Calculated properties

r2SCAN gives an O atom (bonded to 1 In and 2 Ga; 3.22 Å from the defect) (the lower in coupling of 2 such) at interstitial H (charge -1; as H on metal; nearest metals Zn at 1.7 Å, In at 1.9 Å, Ga at 2.9 Å, In at 3.1 Å and Ga at 3.5 Å) in a-InGaZnO4 (cooling rate 270 K/ps) (remark: such values missed their lab check; a learned potential made the glass; usually not the lowest form at this charge; includes a lasting rearrangement of the glass) a C_Q (e²qQ/h) of ¹⁷O of 4.66 MHz and a η (EFG) of 0.53.